Computed values

When the reaction IrCp(CO)2* → IrCp(CO)* + CO* on Ir(211) precovered with 5.5 H per nm² (surface cell area 1.82 nm²) is calculated with r2SCAN+rVV10//rev-vdW-DF2 (remark: the same calculation in rev-vdW-DF2 missed its lab check on clean surfaces' barriers), the transition-state energy referenced to the vapor-phase reactant is -4.16 eV and the transition-state energy relative to that on the clean surface, both referenced to the gas phase is 1.29 eV.